DFT results

We ran r²SCAN on the Mg-Au compound Mg$_2$Au$_5$ (C2/c) and found that its average partial charge on magnesium by Bader partitioning is 1.64 e and its average partial charge on gold by Bader partitioning is -0.65 e.
When the iron boride Fe$_3$B (Cmcm) is calculated with r²SCAN, the average partial charge on iron by Bader partitioning is 0.27 e and the average partial charge on boron by Bader partitioning is -0.81 e.
We ran r2SCAN+U on FeSbO$_2$F$_2$ (C2/c) and found that its average partial charge on iron by Bader partitioning is 2.08 e, its average partial charge on antimony by Bader partitioning is 2.02 e, its average partial charge on oxygen by Bader partitioning is -1.28 e and its average partial charge on fluorine by Bader partitioning is -0.78 e.
When the Ca-Y-Pt compound CaYPt$_2$ (P4/mmm) is calculated with r²SCAN, the average partial charge on calcium by Bader partitioning is 1.38 e, the average partial charge on yttrium by Bader partitioning is 1.76 e and the average partial charge on platinum by Bader partitioning is -1.57 e.
When the radium indium antimonide RaInSb (Pnma) is calculated with r2SCAN+rVV10, the average partial charge on radium by Bader partitioning is 1.33 e, the average partial charge on indium by Bader partitioning is -0.01 e and the average partial charge on antimony by Bader partitioning is -1.33 e.
We ran r2SCAN+rVV10 on SrNbP (P4/nmm) and found that its average partial charge on strontium by Bader partitioning is 1.03 e, its average partial charge on niobium by Bader partitioning is 0.73 e and its average partial charge on phosphorus by Bader partitioning is -1.76 e.
We ran r²SCAN on the Ti-Mn-Rh-Al compound TiMnRhAl (I$\bar{4}$m2) and found that its average partial charge on titanium by Bader partitioning is 1.33 e, its average partial charge on manganese by Bader partitioning is -0.14 e, its average partial charge on rhodium by Bader partitioning is -2.39 e and its average partial charge on aluminum by Bader partitioning is 1.21 e.
We ran r²SCAN on SrAg2SnS4 (I222) and found that its average partial charge on silver by Bader partitioning is 0.38 e, its average partial charge on strontium by Bader partitioning is 1.61 e, its average partial charge on tin by Bader partitioning is 1.59 e and its average partial charge on sulfur by Bader partitioning is -0.99 e.
We ran r²SCAN on YAgZn11 (C2/m) and found that its average partial charge on yttrium by Bader partitioning is 1.63 e, its average partial charge on silver by Bader partitioning is -0.58 e and its average partial charge on zinc by Bader partitioning is -0.10 e.
When the Zr-In compound Zr$_2$In$_3$ (P4/m) is calculated with r²SCAN, the average partial charge on zirconium by Bader partitioning is 0.98 e and the average partial charge on indium by Bader partitioning is -0.66 e.
We ran r2SCAN+rVV10 on Pb5Bi2Te8 (P-3m1) and found that its average partial charge on lead by Bader partitioning is 0.75 e, its average partial charge on bismuth by Bader partitioning is 0.78 e and its average partial charge on tellurium by Bader partitioning is -0.67 e.
When Tl2LaAcSe4 (P2/m) is calculated with r2SCAN+rVV10, the average partial charge on thallium by Bader partitioning is 0.55 e, the average partial charge on lanthanum by Bader partitioning is 1.84 e, the average partial charge on actinium by Bader partitioning is 1.98 e and the average partial charge on selenium by Bader partitioning is -1.23 e.
We ran r²SCAN on KIn4S5Cl (P21/m) and found that its average partial charge on potassium by Bader partitioning is 0.85 e, its average partial charge on indium by Bader partitioning is 1.22 e, its average partial charge on sulfur by Bader partitioning is -1.00 e and its average partial charge on chlorine by Bader partitioning is -0.74 e.
We ran r²SCAN on the lanthanum scandium silicide La$_3$ScSi$_2$ (Immm) and found that its average partial charge on lanthanum by Bader partitioning is 1.05 e, its average partial charge on scandium by Bader partitioning is 1.00 e and its average partial charge on silicon by Bader partitioning is -2.07 e.
When the Ho-Pt-Sn compound HoPtSn (P$\bar{6}$2m) is calculated with r²SCAN, the average partial charge on holmium by Bader partitioning is 1.66 e, the average partial charge on platinum by Bader partitioning is -1.74 e and the average partial charge on tin by Bader partitioning is 0.08 e.
When the tantalum niobium nitride TaNb$_3$N (P2/m) is calculated with r²SCAN, the average partial charge on tantalum by Bader partitioning is -0.21 e, the average partial charge on niobium by Bader partitioning is 0.65 e and the average partial charge on nitrogen by Bader partitioning is -1.76 e.